{"formula": "Sr2YSbO6 (10-14) surface", "sg": "R-3", "case": "terminated by O over O and Sr2YSbO2, from the bulk band edges", "xc": "HSE06 hybrid DFT", "ionization energy [eV]": 7.25}
{"formula": "La2SnS5 (100) surface", "sg": "Pbam", "case": "terminated by S over S and La, from the bulk band edges", "xc": "HSE06 hybrid DFT", "ionization energy [eV]": 6.08}
{"formula": "LiFe2F6 (110) surface", "sg": "P42nm", "case": "terminated by 3 F over Li2Fe4F6, from the bulk band edges", "xc": "r²SCAN+U", "ionization energy [eV]": 6.06}
{"formula": "LaC6N9", "sg": "Cmcm", "case": "(001) surface, ending in N over 2 C, from the bulk band edges", "xc": "HSE06 hybrid DFT", "ionization energy [eV]": 7.84}
{"formula": "RuSbAs", "sg": "Pmn21", "case": "(100) surface, ending in half a plane of RuSbAs over RuSbAs, from the bulk band edges", "xc": "r2SCAN meta-GGA", "ionization energy [eV]": 4.54}
{"formula": "pyroxene CaZnGe2O6 (110) surface", "case": "terminated by O over ZnO, from the bulk band edges", "xc": "HSE06 hybrid DFT", "ionization energy [eV]": 8.48}
{"formula": "BaNbO3", "sg": "P63/mmc", "case": "(10-11) surface, ending in BaO over Nb, from the bulk band edges", "xc": "HSE06 hybrid DFT", "ionization energy [eV]": 2.80}
{"formula": "BaAg2O2", "sg": "I41/amd", "case": "(101) surface, ending in half a plane of Ag over BaO, from the bulk band edges", "xc": "HSE06 hybrid DFT", "ionization energy [eV]": 4.47}
{"formula": "Ti3Sn7O20", "sg": "Cmmm", "case": "(010) surface, ending in 5 O over Ti3Sn7O10, from the bulk band edges", "xc": "HSE06 hybrid DFT", "ionization energy [eV]": 8.66}
{"formula": "Ca5FeSi6O18", "sg": "P-1", "case": "(001) surface, ending in Si over 2 O, from the bulk band edges", "xc": "r²SCAN+U", "ionization energy [eV]": 5.63}
{"formula": "AgMg2GaS4", "sg": "I-42m", "case": "(110) surface, ending in AgGaS2 over S, from the bulk band edges", "xc": "HSE06 hybrid DFT", "ionization energy [eV]": 6.99}
{"formula": "CsOH·2H2O", "sg": "Pca21", "case": "(110) surface, ending in 2 H (out of OH2) over O2H2 (out of O2H4), half a plane of H, 2 H (out of O2H4), O (out of OH2) and OH, from the bulk band edges", "xc": "r2SCAN meta-GGA", "ionization energy [eV]": 5.96}
{"formula": "MgB4 (100) surface", "sg": "Pnma", "case": "terminated by MgB over 2 B, from the bulk band edges", "xc": "HSE06 hybrid DFT", "ionization energy [eV]": 2.75}
{"formula": "Bi3AuO6 (10-1) surface", "sg": "P2/m", "case": "terminated by a half-occupied layer of Bi over 2 O, from the bulk band edges", "xc": "HSE06 hybrid DFT", "ionization energy [eV]": 5.88}
{"formula": "LaSi2P6 (110) surface", "sg": "Cmc21", "case": "terminated by 2 P over LaSiP, from the bulk band edges", "xc": "HSE06 hybrid DFT", "ionization energy [eV]": 5.52}
{"formula": "Mg2Sn3O8", "sg": "P63mc", "case": "(11-20) surface, ending in O over half a plane of Sn2O2 and Mg2SnO4, from the bulk band edges", "xc": "HSE06 hybrid DFT", "ionization energy [eV]": 7.77}
{"formula": "BaLaCuS3 (101) surface", "sg": "Pnma", "case": "terminated by Cu over S and S, from the bulk band edges", "xc": "HSE06 hybrid DFT", "ionization energy [eV]": 5.04}
{"formula": "Rb2CrF5 (100) surface", "sg": "Pnma", "case": "terminated by Rb (out of RbCr) over 2 F, F, Cr (out of RbCr), Rb2F4 and RbCr, from the bulk band edges", "xc": "HSE06 hybrid DFT", "ionization energy [eV]": 6.96}
{"formula": "RbSbF6 (01-12) surface", "sg": "R-3", "case": "terminated by F over F, from the bulk band edges", "xc": "r2SCAN meta-GGA", "ionization energy [eV]": 10.19}
{"formula": "Lu2Cu(SO4)2(TeO3)2 (010) surface", "sg": "P-1", "case": "terminated by O over 2 O, from the bulk band edges", "xc": "r2SCAN meta-GGA", "ionization energy [eV]": 6.54}
{"formula": "Ba3Al2N4 (001) surface", "sg": "Pnna", "case": "terminated by 3 Ba over 2 N, from the bulk band edges", "xc": "r2SCAN meta-GGA", "remark": "The ionisation energy lies outside the usual range, so it may be wrong", "ionization energy [eV]": 1.45}
{"formula": "natrolite (Na2Al2Si3O10·2H2O)", "case": "(010) facet, terminated by H over AlO, from the bulk band edges", "xc": "HSE06 hybrid DFT", "ionization energy [eV]": 8.56}
{"formula": "SrAl4O7 (001) surface", "sg": "C2/c", "case": "terminated by O over O and O, from the bulk band edges", "xc": "r2SCAN meta-GGA", "ionization energy [eV]": 6.36}
{"formula": "Bi2MnSe4 (001) surface", "sg": "C2/m", "case": "terminated by Se over Bi, from the bulk band edges", "xc": "r²SCAN+rVV10", "ionization energy [eV]": 4.84}
{"formula": "double perovskite Ba2ZnMoO6 (100) surface", "case": "terminated by a half-occupied layer of Ba over O, from the bulk band edges", "xc": "r2SCAN meta-GGA", "ionization energy [eV]": 4.27}
{"formula": "TeSeO (100) surface", "sg": "P21/m", "case": "terminated by Se over O, from the bulk band edges", "xc": "HSE06 hybrid DFT", "ionization energy [eV]": 6.06}
{"formula": "SrCa2Bi2 (0001) surface", "sg": "P-3m1", "case": "terminated by Ca over Bi, from the bulk band edges", "xc": "HSE06 hybrid DFT", "ionization energy [eV]": 3.17}
{"formula": "monoclinic Cu2GeS3 (11-1) surface", "case": "terminated by CuGe over 2 S and CuGe, from the bulk band edges", "xc": "r2SCAN meta-GGA", "ionization energy [eV]": 4.77}
{"formula": "Ba4Mg(CN2)4F2 (001) surface", "sg": "P21/c", "case": "terminated by BaN2 over C, from the bulk band edges", "xc": "HSE06 hybrid DFT", "ionization energy [eV]": 4.94}
{"formula": "Ba2ZnS3 (100) surface", "sg": "Pnma", "case": "terminated by Ba over S and S, from the bulk band edges", "xc": "HSE06 hybrid DFT", "ionization energy [eV]": 4.32}
{"formula": "Co2(TeO3)F2", "sg": "Pnma", "case": "(011) surface, ending in O over Te, from the bulk band edges", "xc": "r²SCAN+U", "ionization energy [eV]": 6.11}
{"formula": "Cd3BeSe4 (110) surface", "sg": "P-43m", "case": "terminated by CdBeSe2 over Se, from the bulk band edges", "xc": "HSE06 hybrid DFT", "ionization energy [eV]": 6.42}